{"formula": "BeCN2", "sg": "#119", "xc": "r2SCAN meta-GGA", "ΔEf [eV atom⁻¹]": -0.6}